Simulation summary

compound, symmetry, functional, result
cubic magnesium hexafluorozirconate, -, r2SCAN, ratio of bulk modulus to shear modulus 2.06; P-wave velocity VP 6.69 km s⁻¹; shear wave velocity 3.63 km s⁻¹; vm 4.05 km s⁻¹; ΘD 479 K; minimum lattice thermal conductivity 1.2 W m-1 K-1
La3ZnGa2, P4/mmm, r2SCAN, ε2^inter(0.5 eV) 38; ε2^inter(0.75 eV) 27; ε2^inter(1 eV) 37; ε2^inter(1.25 eV) 46; ε2^inter(1.5 eV) 38; ε2^inter(2 eV) 23
LiMgPtSn, "F-43m, No. 216", r2SCAN, modulus of elasticity in shear 44.8 GPa; E-modulus 117 GPa; transverse contraction ratio 0.30; D_calc 8.59 g/cc; inverse volume compressibility 98.6 GPa; universal elastic anisotropy index 2.4
CsAgMnCl6, "P312, No. 149", r2SCAN+U+rVV10, V/N 31.3 A^3/atom
Ca4ZnIn3, P4/mmm, r2SCAN, nearest-neighbour Ca–Zn distance 3.20 Å; nearest-neighbour Ca–In distance 3.31 Å
Zr3AuIn2, P4/mmm, r2SCAN, absorptive part ε2 of the interband dielectric function averaged from 800 to 2500 nm 37
C12H12FN5O3, "P-1, No. 2", r2SCAN+rVV10 shifted to the HSE06 gap, photon energy at which the direct absorption coefficient reaches 1 μm⁻¹ 4.52 eV; calculated absorption edge offset above Eg 0.05 eV; photon energy at which the direct absorption coefficient reaches 10 μm⁻¹ 4.55 eV; direct optical absorption coefficient α at λ = 589 nm 0.00 per μm; ideal PCE at 0.5 μm absorber thickness (direct transitions only) 0.0 %
ScMnPdPt, "F-43m, No. 216", r2SCAN, "ħω_p (intraband, unscreened) 6.04 eV; lowest bulk plasmon energy 11.35 eV; −Re(ε)/Im(ε) at a wavelength of 633 nm 0.55; opaque-surface solar absorptance α_sol 36 %; T_vis of a 10 nm film 49 %; absorptive part ε2 of the interband dielectric function averaged from 800 to 2500 nm 31"
Rb2MnBr6, "Fm-3m, No. 225", r2SCAN+U+rVV10, average partial charge on rubidium by Bader partitioning 0.86 e; average partial charge on manganese by Bader partitioning 1.44 e; average partial charge on bromine by Bader partitioning -0.53 e
C10H21ClN2O, "P2_1, No. 4", r2SCAN+rVV10, ΔE_hull 116 meV/atom; cohesion energy 4.25 eV atom⁻¹; D_calc 1.28 g/cc
LiMn4O8, "P2_12_12_1, No. 19", r2SCAN+U, 3d orbital population per Mn atom (occupied states) 4.8; band center ε_3d − E_VBM of occupied Mn states -4.61 eV; 2p orbital population per O atom (occupied states) 4.9; band center ε_2p − E_VBM of occupied O states -3.87 eV
Y4AlTe, "Pnma, No. 62", r2SCAN, magnetization 0.024 T; spin polarization P at the Fermi energy -27 %